{"formula": "the aqueous equilibrium [TeO(OH)5]⁻ + H3PO4 ⇌ [Te(HPO4)(OH)5]⁻ + H2O", "case": "ligand, in any protonation state: phosphate", "xc": "ωB97M-V/SMD//B3LYP-D4 with 12 explicit outer waters", "remark": "not checked against measurements, and ωB97M-V/SMD's mean absolute error on binding constants is 1.8 log units", "log10(Keq) at T = 25 °C": 1.1, "ΔG°_rxn(25 °C) [kJ/mol]": -6.3}
{"formula": "reaction [TiF2(OH)2(H2O)2] + HF ⇌ [TiF3(OH)(H2O)2] + H2O in aqueous solution", "xc": "ωB97M-V/SMD//B3LYP-D4 with no outer waters", "remark": "not checked against measurements, and ωB97M-V/SMD's mean absolute error on binding constants is 8.1 log units", "log10(Keq) at T = 25 °C": 8.7, "ΔG°_rxn(25 °C) [kJ/mol]": -49.5}
{"formula": "ligand exchange [Ti(OH)4(H2O)2] + HCO3⁻ + H⁺ → [Ti(HCO3)(OH)3(H2O)2] + H2O in water", "case": "ligand, in any protonation state: carbonate", "xc": "LC-ωPBE-D3(BJ)/SMD//B3LYP-D4 with no outer waters and a literature proton hydration energy", "remark": "not checked against measurements, and ωB97M-V/SMD's mean absolute error on binding constants is 8.1 log units", "log10(Keq) at T = 25 °C": 10.4}
{"formula": "ligand exchange [TaO(OH)3(H2O)2] + NCS⁻ + H⁺ → [Ta(NCS)(OH)4(H2O)] + H2O in water", "case": "ligand, in any protonation state: thiocyanate", "xc": "PBE0-D3(BJ)/SMD//B3LYP-D4 with 12 explicit outer waters", "remark": "not checked against measurements, and ωB97M-V/SMD's mean absolute error on binding constants is 1.8 log units", "log10(Keq) at T = 25 °C": 6.5}
{"formula": "reaction [Si(OH)4] + H4SiO4 ⇌ [Si(H3SiO4)(OH)3] + H2O in aqueous solution", "case": "ligand, in any protonation state: silicate", "xc": "DLPNO-CCSD(T)/CBS//B3LYP-D4 plus ωB97M-V/SMD solvation with no outer waters", "remark": "not checked against measurements, and ωB97M-V/SMD's mean absolute error on binding constants is 8.1 log units", "log10(Keq) at T = 25 °C": 1.0}
{"formula": "ligand exchange [Zr(OH)4(H2O)2] + H2PO2⁻ + H⁺ → [Zr(H2PO2)(OH)3(H2O)2] + H2O in water", "case": "ligand, in any protonation state: hypophosphite", "xc": "ωB97M-V/SMD//B3LYP-D4 with 12 explicit outer waters plus a DLPNO-CCSD(T) correction found without them", "remark": "not checked against measurements, and ωB97M-V/SMD's mean absolute error on binding constants is 1.8 log units", "log10(Keq) at T = 25 °C": 11.6}
{"formula": "reaction [B(OH)4]⁻ + H4SiO4 ⇌ [B(H3SiO4)(OH)3]⁻ + H2O in aqueous solution", "case": "ligand, in any protonation state: silicate", "xc": "PBE0-D3(BJ)/SMD//B3LYP-D4 with 12 explicit outer waters", "remark": "not checked against measurements, and ωB97M-V/SMD's mean absolute error on binding constants is 1.8 log units", "log10(Keq) at T = 25 °C": 1.1}
{"formula": "the aqueous equilibrium [TaF2(OH)4]⁻ + HF ⇌ [TaOF3(OH)(H2O)]⁻ + H2O", "xc": "PBE0-D3(BJ)/SMD//B3LYP-D4 with no outer waters", "remark": "not checked against measurements, and ωB97M-V/SMD's mean absolute error on binding constants is 8.1 log units", "log10(Keq) at T = 25 °C": 10.0}
{"formula": "[B(OH)3](aq) + C4H6O6 ⇌ [B(C4H4O6)(OH)](aq) + 2 H2O", "case": "ligand, in any protonation state: L-tartrate", "xc": "DLPNO-CCSD(T)/CBS//B3LYP-D4 plus ωB97M-V/SMD solvation with no outer waters", "remark": "not checked against measurements, and ωB97M-V/SMD's mean absolute error on binding constants is 8.1 log units", "log10(Keq) at T = 25 °C": -2.0}
{"formula": "conversion of aqueous [PtCl5(OH)]²⁻ to [PtCl6]²⁻ and H2O by H⁺ and Cl⁻ ions", "xc": "ωB97M-V/SMD//B3LYP-D4 with 12 explicit outer waters plus a DLPNO-CCSD(T) correction found without them", "remark": "not checked against measurements, and ωB97M-V/SMD's mean absolute error on binding constants is 1.8 log units", "log10(Keq) at T = 25 °C": 6.8}
{"formula": "the aqueous equilibrium [Sb(OH)4]⁻ + C2H5NO2 ⇌ [Sb(C2H4NO2)(OH)3]⁻ + H2O", "case": "ligand, in any protonation state: glycinate", "xc": "PBE0-D3(BJ)/SMD//B3LYP-D4 with 12 explicit outer waters", "remark": "not checked against measurements, and ωB97M-V/SMD's mean absolute error on binding constants is 1.8 log units", "log10(Keq) at T = 25 °C": 0.9}
{"formula": "reaction [As(OH)3] + H4SiO4 ⇌ [As(H3SiO4)(OH)2] + H2O in aqueous solution", "case": "ligand, in any protonation state: silicate", "xc": "ωB97M-V/SMD//B3LYP-D4 with 12 explicit outer waters", "remark": "not checked against measurements, and ωB97M-V/SMD's mean absolute error on binding constants is 1.8 log units; a structure keeps a stray imaginary mode", "log10(Keq) at T = 25 °C": 0.9, "ΔG°_rxn(25 °C) [kJ/mol]": -5.3}
{"formula": "complexation reaction [MoO4]²⁻ + C3H4O4 = [MoO3(C3H2O4)(H2O)]²⁻ in water", "case": "ligand, in any protonation state: malonate", "xc": "ωB97M-V/SMD//B3LYP-D4 with 12 explicit outer waters plus a DLPNO-CCSD(T) correction found without them", "remark": "not checked against measurements, and ωB97M-V/SMD's mean absolute error on binding constants is 1.8 log units", "log10(Keq) at T = 25 °C": 7.4}
{"formula": "addition of neutral C6H6O to [MoO2(OH)2(H2O)] yielding [MoO2(C6H5O)(OH)(H2O)2] in aqueous medium", "case": "ligand, in any protonation state: phenolate", "xc": "r2SCAN-D4/SMD//B3LYP-D4 with 12 explicit outer waters", "remark": "not checked against measurements, and ωB97M-V/SMD's mean absolute error on binding constants is 1.8 log units", "log10(Keq) at T = 25 °C": 2.3}
{"formula": "[Zr(OH)4(H2O)2](aq) + C10H16N2O8 ⇌ [Zr(C10H12N2O8)(H2O)2](aq) + 4 H2O", "case": "ligand, in any protonation state: ethylenediaminetetraacetate", "xc": "PBE0-D3(BJ)/SMD//B3LYP-D4 with no outer waters", "remark": "not checked against measurements, and ωB97M-V/SMD's mean absolute error on binding constants is 8.1 log units", "log10(Keq) at T = 25 °C": 34.9}
{"formula": "the aqueous equilibrium [ReO2F3(H2O)] + HF ⇌ [ReO2F3(HF)] + H2O", "xc": "LC-ωPBE-D3(BJ)/SMD//B3LYP-D4 with no outer waters", "remark": "not checked against measurements, and ωB97M-V/SMD's mean absolute error on binding constants is 8.1 log units", "log10(Keq) at T = 25 °C": -8.3}
{"formula": "conversion of aqueous [Sn(OH)6]²⁻ to [SnCl(OH)5]²⁻ and H2O by H⁺ and Cl⁻ ions", "xc": "PBE0-D3(BJ)/SMD//B3LYP-D4 with no outer waters and a literature proton hydration energy", "remark": "not checked against measurements, and ωB97M-V/SMD's mean absolute error on binding constants is 8.1 log units", "log10(Keq) at T = 25 °C": 16.4}
{"formula": "reaction [MoO2(OH)2(H2O)] + C2H5NO2 ⇌ [MoO2(C2H4NO2)(OH)(H2O)] + H2O in aqueous solution", "case": "ligand, in any protonation state: glycinate", "xc": "ωB97M-V/C-PCM//B3LYP-D4 with no outer waters", "remark": "not checked against measurements, and ωB97M-V/SMD's mean absolute error on binding constants is 8.1 log units", "log10(Keq) at T = 25 °C": 6.7}
{"formula": "[WO2(OH)2(H2O)2](aq) + H⁺(aq) + Cl⁻(aq) = [WO2Cl(OH)(H2O)2](aq) + H2O", "xc": "ωB97M-V/SMD//B3LYP-D4 with 12 explicit outer waters", "remark": "not checked against measurements, and ωB97M-V/SMD's mean absolute error on binding constants is 1.8 log units", "log10(Keq) at T = 25 °C": -2.5, "ΔG°_rxn(25 °C) [kJ/mol]": 14.1}
{"formula": "reaction of [Hf(OH)6]²⁻ with HF in water to give [HfF(OH)5]²⁻ and H2O", "xc": "LC-ωPBE-D3(BJ)/SMD//B3LYP-D4 with no outer waters", "remark": "not checked against measurements, and ωB97M-V/SMD's mean absolute error on binding constants is 8.1 log units", "log10(Keq) at T = 25 °C": 14.5}
{"formula": "the aqueous equilibrium [ReO3(OH)(H2O)] + H2O2 ⇌ [ReO2(O2)(OH)(H2O)] + H2O", "case": "ligand, in any protonation state: peroxide", "xc": "ωB97M-V/C-PCM//B3LYP-D4 with no outer waters", "remark": "not checked against measurements, and ωB97M-V/SMD's mean absolute error on binding constants is 8.1 log units", "log10(Keq) at T = 25 °C": -3.0}
{"formula": "[TaO(OH)3(H2O)2](aq) + C2H6O2 ⇌ [Ta(C2H4O2)(OH)3(H2O)](aq) + 2 H2O", "case": "ligand, in any protonation state: ethylene glycol", "xc": "ωB97M-V/SMD//B3LYP-D4 with 12 explicit outer waters plus a DLPNO-CCSD(T) correction found without them", "remark": "not checked against measurements, and ωB97M-V/SMD's mean absolute error on binding constants is 1.8 log units", "log10(Keq) at T = 25 °C": 2.1}
{"formula": "[Ti(OH)4(H2O)2](aq) + C6H6O3 ⇌ [Ti(C6H5O3)(OH)3(H2O)](aq) + 2 H2O", "case": "ligand, in any protonation state: maltolate", "xc": "ωB97M-V/C-PCM//B3LYP-D4 with no outer waters", "remark": "not checked against measurements, and ωB97M-V/SMD's mean absolute error on binding constants is 8.1 log units", "log10(Keq) at T = 25 °C": 9.7}
{"formula": "ligand exchange [Ti(OH)4(H2O)2] + NO3⁻ + H⁺ → [TiO(NO3)(OH)(H2O)3] + H2O in water", "case": "ligand, in any protonation state: nitrate", "xc": "ωB97M-V/C-PCM//B3LYP-D4 with no outer waters and a literature proton hydration energy", "remark": "not checked against measurements, and ωB97M-V/SMD's mean absolute error on binding constants is 8.1 log units", "log10(Keq) at T = 25 °C": 1.0}